PBE0-D3(BJ) predicts that gaseous SnCl3(hfac) (hfac: hexafluoroacetylacetonato) has a shortest Sn-Cl bond in the coordination sphere of the central atom of 2.298 angstrom, a longest center-to-ligand Sn-Cl distance of 2.316 angstrom, a shortest Sn-O bond in the coordination sphere of the central atom of 2.073 angstrom, a longest center-to-ligand Sn-O distance of 2.192 angstrom, an intrinsic atomic orbital charge on the central Sn of 1.46 e and a QTAIM charge on the central Sn of 2.26 e.

ωB97X-D3(BJ) gives gaseous SnCl3(OAc) (name: (acetato)trichlorotin) a distance from the Sn centre to the nearest ligand Cl atom of 2.282 angstrom, a max. central atom-ligand distance d(Sn-Cl) of 2.298 angstrom, a distance from the Sn centre to the nearest ligand O atom of 2.082 angstrom, a max. central atom-ligand distance d(Sn-O) of 2.261 angstrom, a minimum Cl-Sn-Cl angle of 103 ° and a maximum Cl–Sn–Cl valence angle of 117 °.

ωB97X-D3(BJ) gives gaseous SnCl2(OEt) (name: dichloro(ethoxo)tin) a distance from the Sn centre to the nearest ligand Cl atom of 2.320 angstrom, a max. central atom-ligand distance d(Sn-Cl) of 2.335 angstrom, a Sn–O distance of 1.956 angstrom, a ∠Cl–Sn–Cl of 108 °, a minimum Cl-Sn-O angle of 104 ° and a widest angle at tin between Sn–Cl and Sn–O bonds of 106 °.

ωB97X-D3(BJ) gives gaseous SnCl3(OEt) (name: trichloro(ethoxo)tin) a distance from the Sn centre to the nearest ligand Cl atom of 2.275 angstrom, a max. central atom-ligand distance d(Sn-Cl) of 2.285 angstrom, a Sn–O distance of 1.924 angstrom, a minimum Cl-Sn-Cl angle of 108 °, a maximum Cl–Sn–Cl valence angle of 110 ° and a minimum Cl-Sn-O angle of 107 °.

ωB97X-D3(BJ) gives gaseous SnCl2(NMe3)⁻ (doublet, in loosely held pieces, anion of: dichloro(trimethylamine)tin) a smallest Sn–Cl separation of 2.481 angstrom and a Sn–N distance of 5.194 angstrom.